Simulation summary

Task: estimate the DFT-r2SCAN result for orthorhombic perovskite ScVO₃.
Answer: heat of formation -3.21 eV/atom

Q: What does r2SCAN+rVV10 give for CuPtS₂ (space group I4₁/amd, no. 141)?
A: The V/N is 15.4 Å³ per atom.